1. Au₅BO₄ (P2/c): r²SCAN+rVV10 net magnetic moment μ 0.00 μB per atom
2. MoInO₃ (R3̄): r²SCAN+U net magnetic moment μ 0.00 μB per atom
3. Rh₄FeSc₂SiB₂ (P4/mbm): r2SCAN meta-GGA (remark: the magnetic order is undecided) largest atomic magnetic moment 0.57 Bohr magnetons, μ_0M_s 0.02 T, magnitude of the spin polarisation of the Fermi-level density of states 4 %, min(E_non-FM) − E_FM 2 meV per magnetic atom
4. WSnSr₂O₆ (P1̄): r²SCAN+rVV10 atomic volume 14.7 Å³ per atom
5. CoCr₂P₃ (Pnma): r2SCAN meta-GGA net magnetic moment μ 0.00 μB per atom
6. Al₄CoFe₃ (I4/mmm): r2SCAN meta-GGA B_0 146 GPa
7. Be₂O₇N₂(100) slab (Pa3̄): r2SCAN meta-GGA surface energy per unit area 0.12 J m⁻²
8. CrPtO₄ (I4₁md): r2SCAN meta-GGA largest atomic magnetic moment 1.94 Bohr magnetons, μ_0M_s 0.38 T, magnitude of the spin polarisation of the Fermi-level density of states 100 %, min(E_non-FM) − E_FM 47 meV per magnetic atom